Computed values

Task: estimate the B3LYP-D4/C-PCM result for the first transition state in the aqueous cleavage of the Si-N bond of Si(OH)3-NHSi(OH)3 (a cluster model of silicon nitride) by two HF (3 further explicit waters, etchant at 1 mol/L, its parts already together, associative path; at this point: Si-F forms and 2 H transfers).
Answer: interatomic distance r(Si-N) for the bond to the departing group 1.873 angstrom, imaginary frequency (absolute value) 214 cm⁻¹, silicon–fluorine separation along the forming bond 2.309 angstrom and angle between the forming bond and the leaving-group bond 171 deg

Q: What does r2SCAN meta-GGA give for an In atom (with a share of the trapped electrons; neighbours O at 2.05, 2.19 and 2.34 Å; nearest metal In at 2.97 Å; 2.4 Å from the defect) at interstitial H (charge -1; as a hydroxyl; nearest metals Zn at 2.2 Å, In at 2.4 Å, In at 2.5 Å, In at 2.7 Å and In at 3.1 Å) in amorphous In-Zn oxide (In:Zn = 5:1) (remark: not checked against measurements; a learned potential made the glass; the structure isn't a minimum in HSE06; it may ionize in a larger cell; metals trap two of the electrons, and in HSE06 such forms are almost never as stable as charge +1; includes a lasting rearrangement of the glass; without the cell's charged background, about 0.2 eV higher per unit of positive charge; with the core hole its sign may differ)?
A: The initial-state chemical shift of the In 1s binding energy from its mean in the defect-free film is 0.40 eV and the initial-state In 1s core-level binding energy shift relative to the same atom in the defect-free structure is 0.43 eV.

Task: estimate the HSE06 hybrid DFT result for an N dangling bond (backed by two Si) with added H near the interface of SiO2 on Si3N4 (model 2) (2.9 Å into the amorphous Si3N4 from interface 2) (remark: one site in one model; shallow levels aren't counted; a lower structure may be missing).
Answer: q for E_VBM ≤ E_F ≤ E_CBM in a-Si3N4 0.00 e

Task: estimate the r2SCAN meta-GGA result for an O atom (bonded to 2 In and 3 Zn; 2.90 Å from the defect) at an O vacancy (charge 0; the missing O was bonded to 1 In and 3 Zn; nearest metals Zn at 1.5 Å, Zn at 1.7 Å, Zn at 1.8 Å, In at 2.8 Å and In at 2.9 Å) in amorphous InZnO_x (In/Zn = 1/2) (remark: not checked against measurements; a learned potential made the glass; with the core hole its sign may differ).
Answer: initial-state chemical shift of the O 1s binding energy from its mean in the defect-free film -0.01 eV and initial-state O 1s core-level binding energy shift relative to the same atom in the defect-free structure 0.10 eV

Task: estimate the ωB97M-V/C-PCM//B3LYP-D4 result for the aqueous cleavage of the Ge-O bond of Ge(GeH3)(OH)2-OGeH3 (a cluster model of germanium's native oxide) by water (3 further explicit waters, in pure water, associative path) (remark: this method missed its lab check).
Answer: maximum Gibbs energy rise from the reactants or any minimum to a later transition state at 25 °C 86.5 kJ/mol and log10 of the pseudo-first-order Eyring rate constant per bond in s⁻¹ at 25 °C in pure water -2.4

Q: What does HSE06 hybrid DFT give for the (N(O) + N(O)) complex in InGaZnO4 (indium gallium zinc oxide) in P2/m (Ga and Zn ordered in rows, charge -1, spin 1/2, on the O site with 2 Ga and 2 Zn at a mean 2.03 Å and the O site with 2 Ga and 2 Zn at a mean 2.03 Å, about C1 symmetry, nucleus: O with 1 Ga at 1.84 Å and 2 Zn at 1.92 to 2.02 Å, 2.83 Å from the atom with the most spin)?
A: The ¹⁷O A_iso is -12.3 MHz, the ¹⁷O anisotropic HFCC A_aniso (A∥ = A_iso + 2A_aniso) is -6.91 MHz, the local spin population from Voronoi analysis is 0.037 electrons, the s-projected spin magnetization within the atom's PAW sphere is 0.002 electrons and the atomic p spin population ρ_p (PAW sphere) is 0.034 electrons.

Task: estimate the r2SCAN on r2SCAN+rVV10 geometries result for the reaction Si-H + HBr → Si-Br + H2 of one molecule with one Si-H bond in Si46N32C26H28 model of a-SiCN:H at 21 at% H (at one 1.5 Å bond picked as typical, with the attacked Si bonded to H at 1.50, C at 1.78, C at 1.82 and C at 1.97 Å, and the leaving H to 1 Si) (remark: not checked against measurements; the glass is a bond-switching model; this glass's gap and easiest reactions may be those of defects).
Answer: pre-reactive complex energy relative to the separated reactants (free molecule and empty glass) -0.16 eV

Q: What does ωB97X-D3(BJ) give for the transition state of the gas-phase ligand exchange NbI5 + TiCl4 → NbClI4 + TiCl3I (singlet path, step 2 of 2)?
A: The Nb–I distance (bond broken in the reaction) is 2.87 angstrom, the Nb–I Mayer BO (bond cleaved in the reaction) is 0.69, the Ti–Cl distance (bond broken in the reaction) is 3.59 angstrom, the Ti–Cl Mayer BO (bond cleaved in the reaction) is 0.03, the Nb–Cl separation for the bond created by the reaction is 2.31 angstrom and the MBO of the Nb–Cl bond that forms in the reaction is 1.15.

Task: estimate the r2SCAN+rVV10//rev-vdW-DF2 result for O3 adsorbed on Ru(0001) already carrying 2.9 PF3 adsorbates per square nanometre (1.02 nm² cell) (remark: the same calculation in rev-vdW-DF2 missed its lab check on clean surfaces; an adsorbed state may be short-lived; only a state on top of the layer, and a chemisorbed one may have been missed; it may split as it lands).
Answer: E_ads (negative if bound) -0.16 eV

Task: estimate the r2SCAN meta-GGA result for the (La(Hf) + Cu(i)) complex in baddeleyite-type hafnium(IV) oxide (charge +2).
Answer: net atomic charge from Bader analysis for one O atom 0.9 Å from the center of the defect -1.15 e, net atomic charge from Bader analysis for one O atom 2.1 Å from the center of the defect -1.17 e, mean Bader charge on 2 O atoms at 2.3 Å from the defect centre -1.31 e, net atomic charge from Bader analysis for one Hf atom 2.4 Å from the center of the defect 2.60 e, net atomic charge from Bader analysis for one O atom 2.6 Å from the center of the defect -1.35 e and net atomic charge from Bader analysis for one Hf atom 2.7 Å from the center of the defect 2.66 e

Q: What does B3LYP-D4/C-PCM give for the H3PO4-mediated cleavage of the Si–N bond in the Si-rich SiN_x cluster Si(SiH3)3–NHSiH3 in aqueous solution (3 further explicit waters, etchant at 1 mol/L, direct path with no adduct) (remark: this method missed its lab check; rough, as its top isn't a saddle; ωB97M-V's Si-N barriers are far below those from measured etch rates)?
A: The free energy difference at 25 °C between the two points that fix the ωB97M-V barrier (upper minus lower) is 65.0 kJ/mol.

Task: estimate the r2SCAN on HSE06 geometries result for the (Mg(Al) + Si(Al)) complex in θ-aluminum(III) oxide (charge -1, spin 1/2, on the Al site with 4 O at a mean 1.77 Å and the Al site with 6 O at a mean 1.93 Å, about C1 symmetry, nucleus: O with 1 Si at 1.71 Å and 2 Al at 1.87 to 1.90 Å, 1.71 Å from the atom with the most spin) (remark: this charge is never the stable one).
Answer: e²qQ/h for ¹⁷O 3.51 MHz and local spin population from Voronoi analysis 0.076 electrons

Q: What does HSE06 on r2SCAN geometries give for an In atom (bonded to 5 O; 3.53 Å from the defect) at interstitial H (charge -1; as H on metal; nearest metals Ga at 1.5 Å, Ga at 2.8 Å, Ga at 3.0 Å, Ga at 3.3 Å and In at 3.4 Å) in amorphous In-Ga oxide (In:Ga = 1:2) (remark: such values missed their lab check, which had only other elements; a learned potential made the glass; usually not the lowest form at this charge)?
A: The C_Q (e²qQ/h) of ¹¹⁵In is -232 MHz.

Q: What does r2SCAN+rVV10 give for one Mo adatom on graphene stretched biaxially by 3% (remark: this method missed its lab check on metal adatoms; functionals disagree on its spin)?
A: The adatom binding energy relative to the free atom (negative = bound) is -0.414 eV.

Task: estimate the r2SCAN with half a core hole result for an O atom (neighbours Ga at 1.88 Å (which has 3 O), In at 2.07 Å (5 O), In at 2.10 Å (6 O); 2.94 Å from the defect) at an O vacancy (charge 0; the missing O was bonded to 2 In, 1 Ga and 1 Zn; nearest metals Ga at 1.4 Å, In at 2.0 Å, In at 2.2 Å, Zn at 2.6 Å and Ga at 3.2 Å) in amorphous InGaZnO_x (In/Ga/Zn molar ratio 3/1/1) (1 eV broadening, energy scale calibrated to ZnO's measured peak) (remark: not checked against measurements; a learned potential made the glass; it may ionize in a larger cell).
Answer: O K-edge absorption intensity at the top of peak 1 of 2 (as a cross section) 0.82 Mb and O K-edge absorption cross section at the 2nd of 2 peaks 1.15 Mb

Q: What does r2SCAN meta-GGA give for an O vacancy near the interface of SiO2 on both polar faces of 4H-SiC (3.5 Å into the amorphous SiO2 from interface 1, the Si face, (0001), of 4H-SiC against SiO2, total charge 0, reaction: Si-Si + a free H atom → Si• + H-Si, or a bridge of H) (remark: one path at one site in one model; the start is hardly a minimum; the reactants have a lower arrangement; the products have a lower arrangement; only H's modes are counted; not checked against measurements)?
A: The zero-point energy of the transition state minus that of the reactant state, with hydrogen is -0.014 eV, the forward-barrier shift from zero-point motion with deuterium is -0.010 eV, the change in reverse barrier height due to zero-point energy, H case is -0.171 eV, the ZPE correction to the reverse activation energy (D) is -0.121 eV, the ΔZPE of reaction for H is 0.157 eV and the difference in zero-point energy between products and reactants, with deuterium is 0.111 eV.

Q: What does RPBE on r2SCAN geometries give for Mo in solid solution in HfB2 (hafnium diboride) in P6/mmm (rich limits set by the pure elements or spontaneous vacancies, ignoring other compounds) (remark: not checked against measurements; may not be converged with the cell's size; this route is in doubt)?
A: The equilibrium E_a for interstitial diffusion from the ground-state site, Hf-rich is 12.32 eV and the equilibrium E_a for interstitial diffusion from the ground-state site, B-rich is 15.26 eV.

Q: What does RPBE give for a single adatom of Co on the Cu(111) substrate capped with one pseudomorphic Ni layer (remark: not checked against measurements; the added element's arrangement is assumed)?
A: The minimum activation energy for surface diffusion by hopping is 0.111 eV.

Q: What does RPBE//rev-vdW-DF2 give for RhCl(PF3)2* dissociation into RhCl(PF3)* and PF3* on Al-precovered Rh(211) (5.6 Al/nm²) (1.78 nm² cell)?
A: The E_a,app (from the gas-phase reactant) is -1.66 eV.

Q: What does ωB97X-D3(BJ) give for the product complex of the gas-phase reaction Hf(MeCp)2(CH3)2 + SiH(NH2)3 → HfH(MeCp)(CH3)2 + Si(NH2)3(cyclo[C(CH3)CHCHCHCH]) (singlet; second reactant: a molecular model of a hydride on nitride; surface modeled: silicon nitride)?
A: The entropy change from the isolated reactants at 298 K and 1 bar is -188.5 J/(mol K), the Hf···Si separation in the additional bonding contact between the reactants is 3.11 angstrom, the Mayer bond order of the extra hafnium–silicon bond connecting the two reactant fragments is 0.14, the length of the shorter additional bond between the reactants (Hf-N) is 2.42 angstrom, the Hf–N Mayer bond order (shorter extra bond linking the reactants) is 0.36 and the Hf···N separation in the longer of the additional bonds joining the reactants is 2.47 angstrom.

Task: estimate the HSE06 hybrid DFT result for the point defect In(Ge) in ordered GeSe0.75S0.25 in P-1 (an ordered alloy, on the 2i site with 1 S + 2 Se neighbours at a mean 2.53 Å, with the pure elements as reservoirs) (remark: not checked against measurements).
Answer: defect formation energy with E_F halfway between the VBM and CBM -0.29 eV, equilibrium charge state for a mid-gap Fermi level -1 e, formation energy at the VBM for charge state +1 -0.41 eV, formation energy at the VBM for charge state 0 -0.07 eV and formation energy at the VBM for charge state -1 0.44 eV

Task: estimate the result of a collision-limit estimate on ωB97M-V//PBE0-D3(BJ) for the gas-phase reaction Re(SiH3)(CO)5 → Re(CO)5 + SiH3 (remark: not checked against measurements).
Answer: log10 of an upper bound on the high-pressure rate constant in s⁻¹ at 200 °C -14.5, log10 of an upper bound on the high-pressure rate constant in s⁻¹ at 300 °C -8.8 and log10 of an upper bound on the high-pressure rate constant in s⁻¹ at 400 °C -4.8

Q: What does transition-state theory on rev-vdW-DF2//r2SCAN+rVV10 give for the reaction O-Si(SiCl3)Cl2* + glycol → O-Si(SiCl3)Cl(OCH2CH2OH)* + HCl (co-reactant's ligand exchange; following O-H* + Si2Cl6 → O-Si(SiCl3)Cl2* + HCl; the grafted Si is bonded to one O of the surface; SiCl3 = trichlorosilyl) on α-cristobalite SiO2(101) with 4.9 single silanols per nm² (1.63 nm² cell) (remark: r2SCAN+rVV10 missed its lab check on barriers; a higher saddle may lie on the way)?
A: The lg(r/s⁻¹) per vacant site for reaction from the gas phase at 100 °C and 1 Torr is 4.4, the lg(r/s⁻¹) per vacant site for reaction from the gas phase at 200 °C and 1 Torr is 3.1, the lg(r/s⁻¹) per vacant site for reaction from the gas phase at 300 °C and 1 Torr is 2.3, the lg(r/s⁻¹) per vacant site for reaction from the gas phase at 400 °C and 1 Torr is 1.7, the log10 of the rate constant (s⁻¹) for reaction from the adsorbed state at 100 °C is 5.7 and the log10 of the rate constant (s⁻¹) for reaction from the adsorbed state at 200 °C is 7.1.

Task: estimate the GGA-PBEsol result for Co_4 on clean rutile TiO2(110) (lowest form found, unreacted with the surface) (remark: the same calculation in r2SCAN+rVV10 missed its lab check; includes a change of depth between the clusters; depends on the slab's thickness).
Answer: energy required to break up into separate 2- and 2-atom clusters on the surface -0.23 eV

Q: What does detailed balance with unit sticking on optB88-vdW//rev-vdW-DF2 give for TiCpCl3 adsorbed on Si/Ti-terminated Ti5Si3(0001) (remark: the same calculation in rev-vdW-DF2 missed its lab check on binding energies; the program warned about an electronic state)?
A: The log10 k_des(200 °C) in s⁻¹ is -8.5, the log10 k_des(300 °C) in s⁻¹ is -3.9 and the log10 k_des(400 °C) in s⁻¹ is -0.7.

Task: estimate the r2SCAN+rVV10//rev-vdW-DF2 result for RuF5 on Al-precovered (14.9 nm⁻²), Al-terminated RuAl(100) (1.07 nm² cell) (remark: the same calculation in rev-vdW-DF2 missed its lab check on clean surfaces; the surface itself rearranges; it may split as it lands; the layer is metastable).
Answer: E_ads (negative if bound) -7.96 eV and ΔΔE_ads vs. clean surface (positive = weaker binding) 1.25 eV

Q: What does binary-encounter-Bethe (BEB) theory on G0W0 levels//ωB97X-D3(BJ) give for gaseous Al(iBu) (name: isobutylaluminium) (remark: not checked against measurements)?
A: The σ_ion (total, electron impact, 50 eV) is 15.6 Å², the σ_ion (total, electron impact, 70 eV) is 15.9 Å², the σ_ion (total, electron impact, 100 eV) is 15.0 Å², the σ_ion (total, electron impact, 200 eV) is 11.4 Å², the σ_ion (total, electron impact, 500 eV) is 6.47 Å² and the σ_ion (total, electron impact, 1000 eV) is 3.87 Å².

Q: What does harmonic transition-state theory on RPBE//rev-vdW-DF2 give for the reaction IrCp(CO)2* → Ir(cyclo[CCHCHCHCH])(CO)2* + H* on Ir(111) precovered with 7.4 O per nm² (1.61 nm² cell) (remark: the barrier may be far too high, as the path may not begin at the reactant's lowest pose; may be too fast, as any rise to the separated fragments isn't counted)?
A: The log10(k_f/s⁻¹) at 200 °C is -7.2, the log10(k_f/s⁻¹) at 300 °C is -3.7, the log10(k_f/s⁻¹) at 400 °C is -1.2 and the log10 of the reactive sticking coefficient at 300 °C, neglecting site blocking by the layer is -20.8.

Q: What does optB88-vdW//rev-vdW-DF2 give for Hf(CH3)2Cp2 adsorbed on Si-terminated HfSi(210) (axes b < c < a) (remark: the same calculation in rev-vdW-DF2 missed its lab check)?
A: The E_ads (negative if bound) is -1.37 eV and the E_f [reference phases: Hf(s), CH4(g), H2(g)] is 9.40 eV.

Task: estimate the rev-vdW-DF2 result for NbBr5 adsorbed on Si-terminated NbSi2(10-12) precovered with 7.8 Cl per nm² (1.53 nm² cell) (remark: the surface itself rearranges; an adsorbed state may be short-lived; the layer has a lower arrangement that the search missed).
Answer: net atoms-in-molecules (AIM) charge of the adsorbate 0.02 e, work function shift upon adsorption -0.08 eV and highest-frequency harmonic mode of the adsorbate 307 cm⁻¹

Q: What does r2SCAN+rVV10 give for a single nickel adatom on the fluorine-terminated (111) surface of silicon (one fluorine atom per top-layer atom) (remark: it lies within the top layers, so is no ordinary adatom; an idealized termination)?
A: The shortest distance to an Si atom at the most stable adsorption site is 2.29 angstrom, the height above the topmost atom of the clean surface at the most stable adsorption site is -2.13 angstrom and the absolute Hirshfeld spin moment of the adatom at its most stable site is 0.00 μB.

Task: estimate the optB86b-vdW on r2SCAN geometries result for the point defect Cr(i) in ZrC (zirconium(IV) carbide) in Fm-3m (remark: not checked against measurements).
Answer: solution energy of Cr relative to bulk Cr 6.11 eV